Simulation summary

non-crystalline InGaZnO4, O atom (bonded to 2 In, 1 Ga and 1 Zn; to 3 In, 1 Ga and 1 Zn without the defect; 3.96 Å from the defect) at an O vacancy holding one H (charge -1; as H on metal; the missing O was bonded to 1 In, 1 Ga and 2 Zn; nearest metals Ga at 1.7 Å, Zn at 2.0 Å, Zn at 2.4 Å, In at 3.1 Å and Ga at 3.2 Å); HSE06 on r²SCAN geometries (remark: such values missed their lab check; a learned potential made the glass; it may ionize in a larger cell; metals trap two of the electrons, and in HSE06 such forms are almost never as stable as charge +1); electric quadrupole coupling constant C_Q of the O-17 nucleus: 1.85 MHz